DFT results

Crystal & Space group & Case & Theory & Calculated band gap [eV] \\
\hline
ordered In$_{0.6}$Ga$_{0.4}$P$_{0.6}$Sb$_{0.4}$ & Cm, #8 & (0 1 0) face, 6.3 Å film & HSE06 & 0.91 \\